DFT results

## L12 Ni3Ge (Pm-3m), point defect Co_Ge, 1 in 8
AM05 results
remark: doubtful: it includes the strain energy of another functional's geometry
substitution energy E_sub: 2.1 eV

## trigonal V4CP2N (P-3m1), point defect O_N, 1 in 4
TM results
remark: doubtful: it includes the strain energy of another functional's geometry
substitution energy E_sub: -0.9 eV

## beta-CdC2O4, point defect P_C, 1 in 8
SCAN+rVV10 results
remark: doubtful: it includes the strain energy of another functional's geometry
substitution energy E_sub: -0.6 eV

## tetragonal intermetallic ZrPt2Ag (I4/mmm), point defect Cu_Pt, 1 in 16
DFT (PBEsol) results
substitution energy E_sub: 1.3 eV

## paramontroseite VO2 (Pnma), Pt substituting for V, 1 in 8
DFT (PBEsol) results
substitution energy E_sub: 5.8 eV

## monoclinic In5AlP4As2 (Pm), point defect Se_P (site 3 of 4), 1 in 16
DFT (PBEsol) results
remark: doubtful
substitution energy E_sub: 0.0 eV

## α-TeO2, substitutional Au impurity at the Te site, on 1 of 8 sublattice sites
optB88-vdW results
remark: doubtful: it includes the strain energy of another functional's geometry
substitution energy E_sub: 4.1 eV

## monoclinic ordered Ga0.6Al0.4P0.8Sb0.2 (Cm), point defect Mg_Al (next to 4 P), 1 in 6
PET-OMat-S (machine-learned potential) results
substitution energy E_sub: 0.3 eV

## monoclinic ordered YSc1.5In0.5N3 (P2/m), point defect As_N (next to 4 Sc and 2 Y), 1 in 12
r2SCAN+D3(BJ) results
substitution energy E_sub: 3.6 eV

## AcRhH6 (R-3m), Co substituting for Rh, 1 in 4
DFT (PBEsol) results
substitution energy E_sub: 0.5 eV

## γ-Nb5Si3, point defect W_Si, 1 in 12
PET-OMat-S (machine-learned potential) results
substitution energy E_sub: 2.7 eV

## L12 Ag3In, point defect Ga_In, 1 in 8
BEEF-vdW results
substitution energy E_sub: 0.1 eV

## orthorhombic MgCd2SeTe2 (Imm2), point defect Hg_Cd (next to 2 Se and 2 Te), 1 in 10
optB88-vdW results
remark: doubtful: it includes the strain energy of another functional's geometry
substitution energy E_sub: 0.5 eV

## Sr2Ag3AlSn4 (C222), Eu substituting for Sr, 1 in 6
MACE-MPA-0 (machine-learned potential) results
substitution energy E_sub: 0.0 eV

## MgAgSb (I-4c2), Bi substituting for Sb, 1 in 8
DFT (r2SCAN) results
substitution energy E_sub: 0.4 eV

## orthorhombic AgCu2PS4 (Pmn21), point defect Au_P, 1 in 4
DFT (PBEsol) results
substitution energy E_sub: 2.6 eV

## tetragonal Ag2ZnGeTe4 (I-42m), point defect Bi_Te, 1 in 16
DFT (r2SCAN) results
substitution energy E_sub: 1.1 eV

## orthorhombic indium gallium aluminum antimonide In2GaAl3Sb6 (Pmm2), point defect Zn_Al (site 1 of 2), 1 in 6
SevenNet-0 (machine-learned potential) results
substitution energy E_sub: 0.1 eV

## tetragonal intermetallic Ir4Cu (I4/m), point defect Au_Cu, 1 in 8
hybrid DFT (HSE06) results
remark: doubtful: it includes the strain energy of another functional's geometry
substitution energy E_sub: 1.1 eV

## orthorhombic barium silicide BaSi2 (Pnma), point defect Pd_Si (site 3 of 3), 1 in 16
DFT (PBEsol) results
substitution energy E_sub: 0.6 eV

## monoclinic intermetallic Ba4SrAu (P21/m), point defect Pd_Au, 1 in 4
DFT (PBEsol) results
substitution energy E_sub: 0.3 eV

## tetragonal intermetallic VCr2Mn (I4/mmm), point defect Ni_Mn, 1 in 8
DFT (r2SCAN) results
remark: doubtful: the cells may be in different spin or electronic states, so their differences needn't come from the stated change
substitution energy E_sub: -5.9 eV

## cubic intermetallic ZnIn2 (Fm-3m), point defect Tl_In, 1 in 16
r2SCAN+SOC results
substitution energy E_sub: 0.3 eV

## orthorhombic zirconium iron nitride Zr3FeN (Cmcm), point defect Al_Fe, 1 in 6
GAM results
remark: doubtful: it includes the strain energy of another functional's geometry
substitution energy E_sub: -1.4 eV